DFT results

[r2SCAN+U] KVOF3 in Pnma: √⟨u²⟩ per Cartesian component for K at 0 K = 0.062 Å, √⟨u²⟩ per Cartesian component for V at 0 K = 0.042 Å, √⟨u²⟩ per Cartesian component for O at 0 K = 0.073 Å, √⟨u²⟩ per Cartesian component for F at 0 K = 0.065 Å
[r2SCAN] Ca3ScRhO6 in R-3c: √⟨u²⟩ per Cartesian component for Ca at 0 K = 0.047 Å, √⟨u²⟩ per Cartesian component for Sc at 0 K = 0.039 Å, √⟨u²⟩ per Cartesian component for Rh at 0 K = 0.029 Å, √⟨u²⟩ per Cartesian component for O at 0 K = 0.057 Å